| compound | space group | method | remark | result |
|---|---|---|---|---|
| CaPaSb2 | R-3m | r²SCAN | the magnetic order is undecided | site magnetic moment (max.) 1.04 μB; magnetisation μ<sub>0M</sub> 0.00 T; Fermi-level spin polarization magnitude 0.00 %; energy of the lowest non-ferromagnetic order relative to the ferromagnetic state -1 meV per magnetic atom |
| Ru<sub>2</sub>ZrMg | #225 | r²SCAN | - | net magnetic moment μ 0.0 μB/atom |